## gas-phase dissociative ionization e⁻ + Ir(MeCp)(C2H4) → Ir(C2H4)⁺ + MeCp + 2 e⁻
B2GP-PLYP-D3(BJ)//ωB97X-D3(BJ) results
remark: not checked against measurements
0 K thermochemical threshold energy: 11.79 eV

## the gas-phase dissociative electron attachment e⁻ + WFCl5 → WCl5⁻ + F
B2GP-PLYP-D3(BJ)//ωB97X-D3(BJ) results
remark: not checked against measurements
0 K thermochemical threshold energy: 0.60 eV

## appearance of N⁺ from gas-phase NI under electron impact (co-products: I + 2 e⁻)
B2GP-PLYP-D3(BJ)//ωB97X-D3(BJ) results
remark: not checked against measurements
0 K thermochemical threshold energy: 16.02 eV

## the gas-phase ion-pair formation e⁻ + ZnEt(OSiH3) → ZnEt⁺ + SiH3O⁻ + e⁻
B2GP-PLYP-D3(BJ)//ωB97X-D3(BJ) results
remark: not checked against measurements
0 K thermochemical threshold energy: 8.41 eV

## e + TaO(NH$_{2}$)$_{3}$ → NH$_{2}$ + TaO(NH$_{2}$)$_{2}$+ + 2e (dissociative ionization, gas phase)
CCSD(T)//ωB97X-D3(BJ) results
remark: not checked against measurements
0 K thermochemical threshold energy: 11.51 eV

## gas-phase dissociative electron attachment e⁻ + TiCp(OMe)2 → Ti(OMe)2⁻ + Cp
B2GP-PLYP-D3(BJ)//ωB97X-D3(BJ) results
remark: not checked against measurements; spin-contaminated
0 K thermochemical threshold energy: 3.70 eV

## e + CH$_{3}$CF=CH$_{2}$ → CH$_{3}$CFCH + H+ + 2e (dissociative ionization, gas phase), parent molecule: 2-fluoropropene
r²SCAN-D4//ωB97X-D3(BJ) results
0 K thermochemical threshold energy: 18.29 eV

## process SeH(SiH$_{3}$)(g) + e⁻ → Se(SiH$_{3}$)(g) + H⁺(g) + 2e⁻
PBE0-D3(BJ)//ωB97X-D3(BJ) results
remark: not checked against measurements
0 K thermochemical threshold energy: 16.82 eV

## the gas-phase dissociative electron attachment e⁻ + Si(O)MeCl → SiMeCl⁻ + O
PBE0-D3(BJ)//ωB97X-D3(BJ) results
remark: not checked against measurements
0 K thermochemical threshold energy: 5.08 eV

## gas-phase DEA pathway from Ta(NH$_{2}$)$_{2}$ to the fragment anion NH$_{2}$⁻ and its neutral counterpart Ta(NH$_{2}$)
PBE0-D3(BJ)//ωB97X-D3(BJ) results
remark: not checked against measurements
0 K thermochemical threshold energy: 3.78 eV

## OH⁺ + MoCl + 2e⁻ fragmentation channel of gas-phase MoCl(OH) under electron impact
CCSD(T)//ωB97X-D3(BJ) results
remark: not checked against measurements
0 K thermochemical threshold energy: 17.02 eV

## dipolar dissociation (DD) channel e + Nb(O)H3 → H⁻ + [Nb(O)H2]⁺ + e (gas phase, rearranged cation)
CCSD(T)//ωB97X-D3(BJ) results
remark: not checked against measurements; some of this molecule's thresholds have a large triples correction; a ground state's spin is unsure
0 K thermochemical threshold energy: 10.13 eV

## gas-phase dissociative ionization e⁻ + C5F12 → n-C4F9⁺ + CF3 + 2 e⁻, parent molecule: perfluoropentane
ωB97M-V//ωB97X-D3(BJ) results
0 K thermochemical threshold energy: 12.79 eV

## gas-phase dissociative ionization e⁻ + CHF2CH2 → CH2=CF2 + H⁺ + 2 e⁻, parent molecule: 2,2-difluoroethyl radical
r²SCAN-D4//ωB97X-D3(BJ) results
remark: not checked against measurements
0 K thermochemical threshold energy: 15.25 eV

## the gas-phase ion-pair formation e⁻ + Se(iPr)Cl → SeCl⁻ + iPr⁺ + e⁻
B2GP-PLYP-D3(BJ)//ωB97X-D3(BJ) results
remark: not checked against measurements
0 K thermochemical threshold energy: 7.48 eV

## the gas-phase dissociative electron attachment e⁻ + Si(NSi2H6) → Si⁻ + NSi2H6
ωB97M-V//ωB97X-D3(BJ) results
remark: not checked against measurements
0 K thermochemical threshold energy: 3.25 eV

## gas-phase EI fragmentation MnBr$_{3}$ + e⁻ → [MnBr$_{2}$]⁺ + Br + 2e⁻
r²SCAN-D4//ωB97X-D3(BJ) results
remark: not checked against measurements
0 K thermochemical threshold energy: 11.80 eV

## gas-phase dissociative electron attachment e⁻ + ZnCl2(NHMe2) → ZnCl(NHMe2)⁻ (as loosely held pieces) + Cl
ωB97M-V//ωB97X-D3(BJ) results
remark: not checked against measurements
0 K thermochemical threshold energy: 2.95 eV

## process VO$_{2}$F(g) + e⁻ → VO$_{2}$(g) + F⁺(g) + 2e⁻
ωB97M-V//ωB97X-D3(BJ) results
remark: not checked against measurements
0 K thermochemical threshold energy: 22.95 eV

## the gas-phase dissociative ionization e⁻ + GeF4(py) → GeF3(py) + F⁺ + 2 e⁻, py: pyridine
B2GP-PLYP-D3(BJ)//ωB97X-D3(BJ) results
remark: not checked against measurements
0 K thermochemical threshold energy: 22.78 eV

## gas-phase dissociative electron attachment e⁻ + SnCp(OH) → Sn(OH) + Cp⁻
CCSD(T)//ωB97X-D3(BJ) results
remark: not checked against measurements
0 K thermochemical threshold energy: 0.94 eV

## electron-impact ion-pair formation from gas-phase TaF$_{2}$(OH) yielding TaF$_{2}$⁺ and OH⁻
PBE0-D3(BJ)//ωB97X-D3(BJ) results
remark: not checked against measurements
0 K thermochemical threshold energy: 11.84 eV

## gas-phase dissociative electron attachment e⁻ + GeCl(NMe2)2 → GeCl(NMe2)⁻ + NMe2
r²SCAN-D4//ωB97X-D3(BJ) results
remark: not checked against measurements
0 K thermochemical threshold energy: 0.28 eV

## the gas-phase dissociative ionization e⁻ + CF2Cl2 → CFCl2⁺ + F + 2 e⁻
ωB97M-V//ωB97X-D3(BJ) results
0 K thermochemical threshold energy: 13.04 eV

## e + SeO(OH)$_{2}$ → OH + SeO(OH)+ + 2e (dissociative ionization, gas phase)
CCSD(T)//ωB97X-D3(BJ) results
remark: not checked against measurements
0 K thermochemical threshold energy: 11.84 eV

## gas-phase ion-pair formation e⁻ + GeMe2(vinyl) → GeMe2⁺ + C2H3⁻ + e⁻
PBE0-D3(BJ)//ωB97X-D3(BJ) results
remark: not checked against measurements
0 K thermochemical threshold energy: 9.73 eV

## gas-phase dissociative ionization e⁻ + IrCp(C2Me2)(CO) → IrCp(C2Me2)⁺ + CO + 2 e⁻, C2Me2: 2-butyne
PBE0-D3(BJ)//ωB97X-D3(BJ) results
remark: not checked against measurements
0 K thermochemical threshold energy: 8.37 eV

## gas-phase dissociative ionization e⁻ + AlH(NEtMe) → Al(NEtMe)⁺ + H + 2 e⁻
r²SCAN-D4//ωB97X-D3(BJ) results
remark: not checked against measurements
0 K thermochemical threshold energy: 9.60 eV

## the gas-phase dissociative electron attachment e⁻ + GaH2(OH2) → GaH2⁻ + H2O
CCSD(T)//ωB97X-D3(BJ) results
remark: not checked against measurements
0 K thermochemical threshold energy: -0.82 eV

## gas-phase ion-pair dissociation e⁻ + BO$_{2}$ → BO⁻ + O⁺ + e⁻
r²SCAN-D4//ωB97X-D3(BJ) results
remark: not checked against measurements
0 K thermochemical threshold energy: 17.17 eV

## the gas-phase dissociative ionization e⁻ + CF2=CFCH=CH2 → C2F3 + C2H3⁺ + 2 e⁻, parent molecule: 1,1,2-trifluoro-1,3-butadiene
PBE0-D3(BJ)//ωB97X-D3(BJ) results
0 K thermochemical threshold energy: 13.96 eV

## the gas-phase dissociative ionization e⁻ + Te(NH2)(NEtMe) → Te(NH2)⁺ + NEtMe + 2 e⁻
r²SCAN-D4//ωB97X-D3(BJ) results
remark: not checked against measurements; a ground state's spin is unsure
0 K thermochemical threshold energy: 9.67 eV